Computed values

Ba2La4As3O2 in I4/mmm by r2SCAN+rVV10 -> wavelength (dip in reflectance) 660 nm, reflectance (dip in reflectance) 20 %
NbNi3Al2 in P4/mmm by DFT (r2SCAN) -> wavelength (dip in reflectance) 610 nm, reflectance (dip in reflectance) 39 %
Y4Pt3Au in Pmm2 by DFT (r2SCAN) -> wavelength (dip in reflectance) 580 nm, reflectance (dip in reflectance) 40 %
monoclinic Al2CuNi2 in #15 by DFT (r2SCAN) -> wavelength (dip in reflectance) 440 nm, reflectance (dip in reflectance) 40 %
tetragonal AgPt2V in #123 by DFT (r2SCAN) -> wavelength (dip in reflectance) 690 nm, reflectance (dip in reflectance) 61 %
hexagonal PdCaP in #187 by DFT (r2SCAN) -> wavelength (dip in reflectance) 660 nm, reflectance (dip in reflectance) 35 %
tetragonal Al2RuMn in #123 by DFT (r2SCAN) -> wavelength (dip in reflectance) 600 nm, reflectance (dip in reflectance) 49 %
orthorhombic RhCr5 in #65 by DFT (r2SCAN) -> wavelength (dip in reflectance) 400 nm, reflectance (dip in reflectance) 49 %
tetragonal Ga3ZnCu4Sr2 in #115 by DFT (r2SCAN) -> wavelength (dip in reflectance) 660 nm, reflectance (dip in reflectance) 68 %
rhombohedral WTa6 in #148 by DFT (r2SCAN) -> wavelength (dip in reflectance) 560 nm, reflectance (dip in reflectance) 43 %
cubic SnDy3C in #221 by DFT (r2SCAN) -> wavelength (dip in reflectance) 440 nm, reflectance (dip in reflectance) 37 %
tetragonal Cu2CaP2 in #139 by DFT (r2SCAN) -> wavelength (dip in reflectance) 440 nm, reflectance (dip in reflectance) 41 %
Sr3Pt4Sb4 in Immm by r2SCAN+rVV10 -> wavelength (dip in reflectance) 420 nm, reflectance (dip in reflectance) 33 %
tetragonal Mn2PrBaO6 in #123 by r2SCAN+U -> wavelength (dip in reflectance) 500 nm, reflectance (dip in reflectance) 6 %
orthorhombic Ga6Mg6Ca in #71 by DFT (r2SCAN) -> wavelength (dip in reflectance) 480 nm, reflectance (dip in reflectance) 73 %
tetragonal Al3InPt4Ca2 in #115 by DFT (r2SCAN) -> wavelength (dip in reflectance) 400 nm, reflectance (dip in reflectance) 38 %
BaCuBiAs in P4/nmm by r2SCAN+rVV10 -> wavelength (dip in reflectance) 510 nm, reflectance (dip in reflectance) 25 %
tetragonal Al5PdIr4 in #123 by DFT (r2SCAN) -> wavelength (dip in reflectance) 400 nm, reflectance (dip in reflectance) 34 %
tetragonal Al2Ga2Ca in #139 by DFT (r2SCAN) -> wavelength (dip in reflectance) 750 nm, reflectance (dip in reflectance) 48 %
hexagonal RhNd2Si3 in #191 by DFT (r2SCAN) -> wavelength (dip in reflectance) 410 nm, reflectance (dip in reflectance) 41 %
Hf3TiCu2 in P4mm by DFT (r2SCAN) -> wavelength (dip in reflectance) 470 nm, reflectance (dip in reflectance) 53 %
Ca3Pt2P4 in C2/m by DFT (r2SCAN) -> wavelength (dip in reflectance) 630 nm, reflectance (dip in reflectance) 32 %
ScRhIrIn in F-43m by DFT (r2SCAN) -> wavelength (dip in reflectance) 460 nm, reflectance (dip in reflectance) 37 %
Sc2ZrRh5Si2 in P4/mbm by DFT (r2SCAN) -> wavelength (dip in reflectance) 520 nm, reflectance (dip in reflectance) 45 %